According to hybrid DFT (HSE06), Al3TeS2 (space group Cm) has a theoretical smallest direct gap of 2.31 eV and a theoretical band gap including spin-orbit coupling of 2.19 eV.
According to hybrid DFT (HSE06), Mg2HfTiO6 (space group R3) has a theoretical smallest direct gap of 5.57 eV.
According to r2SCAN+rVV10, FeW₄(N₂)₂(N₃)₂₂Br (space group P1) has a theoretical band-gap energy of 0.09 eV.
According to DFT (r2SCAN), Al3VO6 (space group Pna21) has a density of 3.99 g/cm³, an energy relative to the most stable decomposition products of 49 meV per atom and a cohesive energy of 6.34 eV/atom.
According to DFT (r2SCAN), elpasolite Rb₂NaGaF₆ has a hole self-trapping energy of 1.54 eV and a single-particle level of the hole polaron measured from the VBM of 4.20 eV.
According to DFT (r2SCAN), Ni4Pt4Si8H (space group Cm) (no spin) has a formation enthalpy of -0.46 eV/atom.
At the r2SCAN with the RPA's correction level, a neutral vacant palladium site (VPd) in TaPd₃ (space group P6₃/mmc) shows a V_Pd formation energy (RPA-corrected) of 2.60 eV.
At the DFT (r2SCAN) level, LuZr₂As₃ (space group R3̄m) shows a shear modulus of 69 GPa and a modulus of elasticity of 172 GPa.